Simulation summary

r²SCAN+rVV10 with HSE06 band edges gives a tetragonal BaTiO₃(110)/cubic BeS(110) heterostructure a valence band offset Ev(film) − Ev(substrate) of -1.77 eV and a conduction band offset Ec(film) − Ec(substrate) of -2.56 eV.

r²SCAN+rVV10 predicts that Ir(001) on SnO2(101) (rutile structure) has an interlayer distance at the interface of 1.54 Å.

HSE06 with r²SCAN's spin-orbit shift predicts that 1L-MoTe₂/1L-HfNBr has a calculated bandgap of the bottom layer of 2.97 eV and a calculated bandgap of the top layer of 1.37 eV.

r²SCAN+rVV10 predicts that trigonal SrMg₂Sb₂(0001) covered by hexagonal BN(0001) has an ideal work of separation of 0.302 J m⁻², a smallest cross-interface atomic separation of 3.24 Å and an interfacial dipole energy of -0.566 eV.

r²SCAN+rVV10 predicts that double perovskite Ca₃WO₆(101̄) covered by cubic NbC(100) has a smallest cross-interface atomic separation of 1.98 Å and an interfacial dipole energy of 0.408 eV.

r²SCAN+rVV10 with HSE06 band edges gives 1L-PtTe₂/1L-WTe₂ (remark: this method failed a lab check: barrier for holes) a valence band offset Ev(bottom layer) − Ev(top layer) of -0.267 eV.

r²SCAN with HSE06 band edges predicts that Ni₂Si deposited on AlP(110) (remark: this method failed a lab check: a barrier's change between two contacts on one III–V crystal; this method failed a lab check: a barrier's change between two nitrides or other such compounds on Si or Ge) has a barrier height ΦBn of 0.565 eV and a barrier height ΦBp of 1.69 eV.

r²SCAN+rVV10 with HSE06 band edges gives the V(100)–1L PtTe₂ interface (remark: the sheet didn't stay whole; this method failed a lab check: a barrier's change between two contacts, against spectra) a barrier height ΦBn of 1.38 eV and a barrier height ΦBp of -0.730 eV.

r2SCAN predicts that the a-PYO₄/4H-SiC interface (remark: a learned potential made the glass) has an insulator mass density ρ of 3.63 g/cm3 and a relative permittivity of the insulating film at optical frequencies of 2.81.

r²SCAN+rVV10 gives R-3 ZnTiO3(10-14) on Fm-3m Cs2PtCl6(110) an ideal work of separation of 0.385 J m⁻², a smallest cross-interface atomic separation of 2.72 Å and an interfacial dipole energy of 0.343 eV.

r²SCAN+rVV10 with HSE06 band edges gives a loellingite FeAs₂(010)/rhombohedral ZnPdF₆(011̄2) heterostructure a valence band offset Ev(film) − Ev(substrate) of 2.51 eV and a conduction band offset Ec(film) − Ec(substrate) of -0.0663 eV.

r²SCAN+rVV10 predicts that hexagonal MnTe(101̄2) covered by fcc Co(111) (remark: this method failed a lab check: work of separation) has an ideal work of separation of 1.78 J m⁻².

r²SCAN+rVV10 predicts that tetragonal ZnF₂(110) covered by tetragonal PbClF(001) has an ideal work of separation of 0.383 J m⁻², a smallest cross-interface atomic separation of 2.47 Å and an interfacial dipole energy of -0.592 eV.

r²SCAN+rVV10 gives cubic KBr(110) covered by rhombohedral SrNiF₆(101̄0) an ideal work of separation of 0.537 J m⁻², a smallest cross-interface atomic separation of 2.54 Å and an interfacial dipole energy of 1.41 eV.

r²SCAN+rVV10 with HSE06 band edges gives a cubic PbSe(110)/monoclinic ZrS₃(001) heterostructure a valence band offset Ev(film) − Ev(substrate) of 1.78 eV and a conduction band offset Ec(film) − Ec(substrate) of 0.126 eV.

r2SCAN gives MoSi2 on AlGaAs2(001) an energy per unit interface area of 2.15 J m⁻².

HSE06 with r²SCAN's spin-orbit shift gives BN on phosphorene a calculated bandgap of the bottom layer of 1.55 eV and a calculated bandgap of the top layer of 5.65 eV.

r²SCAN+rVV10 gives Bi(0001) on ZrO2-ended BaZrO3(001) (cubic perovskite structure) (remark: this method failed a lab check: a work of adhesion's change between two substrates) an ideal work of separation of 0.400 J m⁻², an effective work of adhesion min(W_sep, 2γ_metal) of 0.403 J m⁻² and a Young contact angle θY of 72.7 °.

r2SCAN predicts that cubic BaNbO₃ has a work of adhesion at the interface with Cu(001) calculated with the r2SCAN functional of 1.18 J m⁻².

r²SCAN+rVV10 with HSE06 band edges predicts that a rhombohedral Bi₂Se₃(0001)/tetragonal HfO₂(101) heterostructure has a valence band offset Ev(film) − Ev(substrate) of 2.27 eV and a conduction band offset Ec(film) − Ec(substrate) of -3.81 eV.

HSE06+SOC predicts that GaP/In0.1875Al0.8125P on Al0.25Ga0.75P(001) has a conduction band offset Ec(second layer) − Ec(first layer) of -0.510 eV, a valence band offset Ev(first layer) − Ev(second layer) of 0.394 eV, a calculated bandgap of the first layer of 2.20 eV and a calculated bandgap of the second layer of 2.08 eV.

r²SCAN+rVV10 gives tetragonal ZnGa₂Te₄(100) covered by tetragonal Ba₂Nb₅O₉(001) a smallest cross-interface atomic separation of 3.19 Å and an interfacial dipole energy of -3.85 eV.

HSE06 gives Sn₅O₂(PO₄)₂ in P1̄, #2 (remark: or more) a HSE06 conduction-band effective mass in the heavy-mass direction of 50 m₀.

r²SCAN+rVV10 predicts that cubic AlAs(110) covered by hexagonal Ti₃Se₄(101̄0) has a smallest cross-interface atomic separation of 2.51 Å and an interfacial dipole energy of -0.838 eV.

r²SCAN+rVV10 gives monoclinic SrGa₄O₇(100) covered by tetragonal TiAl₃(101) (remark: this method failed a lab check: work of separation) an ideal work of separation of 2.82 J m⁻².

r²SCAN+rVV10 with HSE06 band edges predicts that hexagonal Zn(0001) on a rhombohedral KLaTe₂(0001) substrate (remark: this method failed a lab check: a barrier's change between two metals on one substrate) has a barrier height ΦBn of 2.02 eV and a barrier height ΦBp of -0.0564 eV.

r²SCAN+rVV10 predicts that the Sb(0001)–N-terminated Ta₂N(112̄1) interface has an ideal work of separation of 0.720 J m⁻², a Young contact angle θY of 0 ° and an interlayer distance at the interface of 1.99 Å.

r²SCAN+rVV10 with HSE06 band edges predicts that Pm-3m RuAl(110) on P-3m1 SrMg2As2(10-11) (remark: this method failed a lab check: a barrier's change between two metals on one substrate) has a barrier height ΦBn of 0.535 eV and a barrier height ΦBp of 1.32 eV.

r²SCAN+rVV10 predicts that monoclinic V₂O₅(001) covered by hexagonal LaSeF(0001) has an ideal work of separation of 0.509 J m⁻², a smallest cross-interface atomic separation of 2.38 Å and an interfacial dipole energy of -2.98 eV.

HSE06 with spin-orbit coupling where it matters, over all directions predicts that CuAu-type In₀.₅Ga₀.₅As has an effective mass of electrons of 0.05 m₀.

r²SCAN+rVV10 with HSE06 band edges predicts that P-3m1 BaMg2Bi2(10-11) on Fm-3m CaO(100) has a valence band offset Ev(film) − Ev(substrate) of 3.16 eV and a conduction band offset Ec(film) − Ec(substrate) of -1.59 eV.

r²SCAN+rVV10 predicts that orthorhombic GeS(100) covered by B2 TiRe(100) has a smallest cross-interface atomic separation of 2.35 Å and an interfacial dipole energy of 0.512 eV.